Calculations on La substituting for Ba (20-fold site) in BaPt3 (C2/m) (1 in 9) with MACE-MPA-0 (machine-learned potential) yield a ΔE_sub of -1.54 eV.
With rMS-RPBEl, we obtain for W at the vanadium position in hexagonal HfV₆Ge₆ (P6/mmm, No. 191) (1 of 18 replaced) (remark: doubtful: it includes the strain energy of another functional's geometry) a ΔE_sub of 0.95 eV.